Calculated properties

tetragonal PtGaAl$_{4}$ in I4$_{1}$/amd, (110) facet, 8.4 Å film / DFT (PBEsol) / γ$_{surf}$: 1.35 J/m^2